DFT results

[r²SCAN] Ti3MoSi4C8 (space group R3m): length of lattice vector a = 3.163 Å, length of lattice vector c = 64.72 Å, density ρ = 3.981 g/cm^3, avg. NN distance rNN = 1.934 Å, shortest bond length from Si to its first coordination sphere = 1.881 Å, longest Si–X distance (X = first-shell neighbor) = 1.952 Å
[r²SCAN] rhombohedral Sn2Ge2Si3 (space group R3m, #160): length of lattice vector a = 4.123 Å, length of lattice vector c = 70.80 Å, density ρ = 4.463 g/cm^3, avg. NN distance rNN = 2.459 Å
[r²SCAN] trigonal MoSiGe (space group P3212, #153), (11-20) plane strained biaxially by -0.75%: length of lattice vector a = 4.673 Å, length of lattice vector c = 6.629 Å, density ρ = 7.770 g/cm^3, avg. NN distance rNN = 2.584 Å, shortest bond length from Ge to its first coordination sphere = 2.580 Å, longest Ge–X distance (X = first-shell neighbor) = 2.752 Å
[r²SCAN] monoclinic La3B2C2N2 (space group C2/m, #12), (100) plane strained biaxially by -1%: length of lattice vector a = 13.04 Å, b lattice parameter = 3.768 Å, length of lattice vector c = 6.613 Å, density ρ = 5.776 g/cm^3, avg. NN distance rNN = 1.803 Å, shortest bond length from La to its first coordination sphere = 2.581 Å
[r²SCAN] Ca3Y (space group Cmmm), at 6 GPa: length of lattice vector a = 3.914 Å, b lattice parameter = 5.670 Å, length of lattice vector c = 11.63 Å, density ρ = 2.691 g/cm^3, avg. NN distance rNN = 3.445 Å, shortest bond length from Ca to its first coordination sphere = 3.445 Å
[r²SCAN] trigonal Sc2C (space group P-3m1, #164), (0001) plane strained biaxially by -0.75%: length of lattice vector a = 3.298 Å, length of lattice vector c = 5.669 Å, density ρ = 3.170 g/cm^3, avg. NN distance rNN = 2.270 Å, shortest bond length from Sc to its first coordination sphere = 2.270 Å, longest Sc–X distance (X = first-shell neighbor) = 2.270 Å
[r²SCAN] trigonal BaLuP2O8 (space group P-3m1, #164): length of lattice vector a = 5.357 Å, length of lattice vector c = 7.565 Å, density ρ = 4.436 g/cm^3, avg. NN distance rNN = 1.698 Å, shortest bond length from Lu to its first coordination sphere = 2.174 Å, longest Lu–X distance (X = first-shell neighbor) = 2.174 Å
[r²SCAN] cubic La3Cu4Ga4 (space group I-43m, #217): length of lattice vector a = 7.609 Å, density ρ = 7.161 g/cm^3, avg. NN distance rNN = 2.580 Å
[PBEsol] rock-salt SnSe, (111) plane strained biaxially by +2.25%: length of lattice vector a = 5.990 Å, density ρ = 6.120 g/cm^3, avg. NN distance rNN = 2.995 Å, shortest bond length from Se to its first coordination sphere = 2.995 Å, longest Se–X distance (X = first-shell neighbor) = 2.995 Å, lattice strain Δd/d0 of the (111) planes = -2.439 %; vs expt.: unstrained SnSe (Pnma): density = 6.18 g/cm³ (theoretical (fully dense) density); unstrained SnSe (halite, Fm-3m): a = 6.02 Å (298 K)
[r²SCAN] orthorhombic Ge2Si2C (space group Imm2, #44), (100) plane strained biaxially by -2.4%: length of lattice vector a = 3.657 Å, b lattice parameter = 3.547 Å, length of lattice vector c = 25.30 Å, density ρ = 4.319 g/cm^3, avg. NN distance rNN = 2.147 Å, shortest bond length from Si to its first coordination sphere = 2.032 Å
[r²SCAN] monoclinic Cr4Mo3 (space group C2/m, #12), (001) plane strained biaxially by +0.75%: length of lattice vector a = 9.015 Å, b lattice parameter = 4.239 Å, length of lattice vector c = 4.933 Å, density ρ = 8.781 g/cm^3, avg. NN distance rNN = 2.554 Å, shortest bond length from Mo to its first coordination sphere = 2.578 Å
[r²SCAN] orthorhombic Ta4IrZn3 (space group Pmmm, #47): length of lattice vector a = 3.979 Å, b lattice parameter = 3.986 Å, length of lattice vector c = 7.956 Å, density ρ = 14.63 g/cm^3, avg. NN distance rNN = 2.798 Å
[r²SCAN] Pb4SSe2Te (space group C2/m), -1.5% biaxial strain in the (001) plane: length of lattice vector a = 14.38 Å, b lattice parameter = 4.330 Å, length of lattice vector c = 7.702 Å, density ρ = 8.078 g/cm^3, avg. NN distance rNN = 3.050 Å, shortest bond length from S to its first coordination sphere = 3.003 Å
[rVV10] trigonal VW3Se5Te3 (space group P3m1, #156): length of lattice vector a = 3.462 Å, length of lattice vector c = 26.85 Å, density ρ = 8.223 g/cm^3, avg. NN distance rNN = 2.620 Å
[r²SCAN+rVV10] monoclinic HfTaSeTe3 (space group Pm, #6), (001) plane strained biaxially by -1%: length of lattice vector a = 6.464 Å, b lattice parameter = 3.724 Å, length of lattice vector c = 6.762 Å, density ρ = 8.378 g/cm^3, avg. NN distance rNN = 2.713 Å, shortest bond length from Se to its first coordination sphere = 2.621 Å
[r²SCAN] CrRuFeAl (space group F-43m): length of lattice vector a = 5.862 Å, density ρ = 7.780 g/cm^3, avg. NN distance rNN = 2.538 Å